* B diffusing outward at the Rh(110) surface, 1.6 B nm⁻², initial state: lowest-energy site 2.15–4.3 Å deep, final state: lowest-energy site ≤ 2.15 Å deep: r2SCAN+rVV10 + harmonic transition-state theory on rescaled rev-vdW-DF2 geometries and vibrations (remark: not checked against measurements) log₁₀(k/s⁻¹) at 200 °C -6.7, log₁₀(k/s⁻¹) at 300 °C -3.2, log₁₀(k/s⁻¹) at 400 °C -0.8